{"compound": "K2Zn3(SeO3)4", "space_group": "C2/c, no. 15", "system": "temperature: 300 K", "method": "DFT (r2SCAN)", "lattice thermal conductivity (kL) [W/mK]": 0.68, "isotopically pure lattice thermal conductivity [W/mK]": 0.68, "polycrystalline lattice thermal conductivity (100 nm grain size) [W/mK]": 0.64, "lattice thermal diffusivity αL [mm²/s]": 0.34, "volumetric specific heat at constant volume [MJ/(m³ K)]": 2.02, "heat-capacity-weighted relative anharmonic linewidth (% of phonon frequency)": 7.6}
{"compound": "Mg6TiO8", "space_group": "Fm-3m", "system": "at 600 K", "method": "DFT (r2SCAN)", "lattice thermal conductivity (kL) [W/mK]": 6.1, "isotopically pure lattice thermal conductivity [W/mK]": 6.2, "polycrystalline lattice thermal conductivity (100 nm grain size) [W/mK]": 4.9, "lattice thermal diffusivity αL [mm²/s]": 1.6, "volumetric specific heat at constant volume [MJ/(m³ K)]": 3.83, "heat-capacity-weighted relative anharmonic linewidth (% of phonon frequency)": 3.5}